DFT results

Crystal, Symmetry, System, Method, Remark, Result
rhombohedral AlSc6N7, "R-3m, #166", -, PET-OMAD-S (machine-learned potential), -, "second-order elastic constant C44 147.5 GPa; νH 0.190; speed of sound (longitudinal, polycrystalline) 9.640 km s⁻¹; transverse elastic wave velocity in the polycrystal 5.964 km s⁻¹; Debye temperature ΘD from the average sound velocity 888.0 K"
Rb2K3Cl5, C2/m, "+2% biaxial strain in the (001) plane, other dimensions held", GGA-PBEsol, -, average nearest-neighbor distance ⟨dNN⟩ 3.262 Å; shortest Rb–X distance (X in the first shell) 3.279 Å; maximum distance from Rb to its first-shell neighbors 3.404 Å
orthorhombic MnSrSi2O7, "Cmcm, #63", -, PBE+U, -, net spin moment 0.27 Bohr magnetons per atom
rhombohedral ScSbSe2Te, "R3m, #160", -, PBE+D3(BJ), doubtful: the gap is so narrow that the bands may be inverted, CBM effective mass 0.76 m_e
orthorhombic InNi2Sb, "Pmn21, #31", -, WC, -, N(E) within ~0.2 eV of EF 0.387 states/eV per atom
monoclinic ordered Hf0.25Ti0.75O2, "C2/m, #12", under +1.2% shear between [001] and [010], GFN1-xTB (tight binding), doubtful, CBM effective mass 1.31 m_e
PtAuIn2Ge2, R-3m, +1.6% uniaxial strain along [11-20], DFT-LDA, -, N(E) within ~0.2 eV of EF 0.399 states/eV per atom
rhombohedral cadmium cyanamide (CdCN2), "R-3m, #166", -, MACE-MPA-0 (machine-learned potential), without LO-TO splitting, highest Γ-point phonon frequency 2037 cm⁻¹
monoclinic SiGeN2O, "P21, #4", -, GGA-PBEsol, -, CBM effective mass 0.42 m_e
CrWO6, -, "2D slab, biaxially strained in plane by +3%", DFT-LDA, doubtful, E_vac − E_CBM 8.54 eV
trigonal Cd3S2Se, "P3m1, #156", (0001) plane strained biaxially by -3%, r²SCAN, -, theoretical energy band gap 0.99 eV
orthorhombic TiKSSe, "Pmm2, #25", -, PET-OMat-S (machine-learned potential), -, lowest q = 0 optical phonon frequency ν_opt (minus sign if imaginary) 55.74 cm⁻¹
hexagonal Pb2PtLi6, "P-62m, #189", -, GGA-PBEsol, -, theoretical energy band gap 0.00 eV
trigonal Hg6S5Se, "P3m1, #156", -, DFT-LDA, -, V/N 25.2 Å3/atom
trigonal BiZnHgBr, "P3m1, #156", -, PET-OMat-S (machine-learned potential), without LO-TO splitting, highest Γ-point phonon frequency 167 cm⁻¹
cubic La2O3, Ia-3, -, r²SCAN, doubtful, hole effective mass mh* harmonically averaged over directions 1.753 m_e
LiHgP, F-43m, +1% biaxial strain in the (111) plane, DFT-LDA, -, lowest q = 0 optical phonon frequency ν_opt (minus sign if imaginary) 160.7 cm⁻¹
HfZr2NbSi4, Pmm2, -, LAK, -, N(E) within ~0.2 eV of EF 0.434 states/eV per atom
NaCaAsO4, Pnma, +3% biaxial strain in the (001) plane, PET-OMat-S (machine-learned potential), -, lowest q = 0 optical phonon frequency ν_opt (minus sign if imaginary) 74.57 cm⁻¹
trigonal InBN2, "P3m1, #156", -, RPBE, -, theoretical energy band gap 0.87 eV
cubic PtTaSi, "F-43m, #216", -, r²SCAN, doubtful: it includes the strain energy of another functional's geometry, enthalpy of formation -0.36 eV/atom
tetragonal lead tetrafluoride (PbF4), "I4/mmm, #139", -, GW (G0W0 from PBE), -, theoretical direct band gap 4.014 eV
orthorhombic NiCoFe14, "Cmmm, #65", (001) plane strained biaxially by -0.5%, MACE-MPA-0 (machine-learned potential), -, V/N 11.8 Å3/atom
orthorhombic NiInCa2O5, "Ima2, #46", -, r²SCAN, -, largest atomic spin magnetic moment 1.080 μ_B